Within rev-vdW-DF2, the band of the C-O stretch of O bonded to C and Hf (mixed with the rock of CH3 bonded to C; the higher in wavenumber of 2 such; one mode per cell) at the reacting site after the step O-HfCl3* + iPrOH → O-HfCl2(OiPr)* + HCl (earlier: HfCl4 binds at O-H and loses Cl as HCl) on α-cristobalite SiO2(101) slab bearing 4.9 single silanols (≡Si-OH) per square nanometer of surface (1.6 nm² cell) (remark: such values missed their lab check in r2SCAN+rVV10; the product may have lower forms) is found to have a harmonic wavenumber of 1128 cm-1.